Simulation summary

r²SCAN run on Mo₃Al₈ (space group C2/m, No. 12), relaxed using the r2SCAN functional, b the shortest axis and c the longest (remark: its Fermi surface is small, so slight doping could change this greatly; it has a gap, or nearly one, in some functional, so may be no metal) finished: average carrier speed at the Fermi level = 2.47 ×10⁵ m/s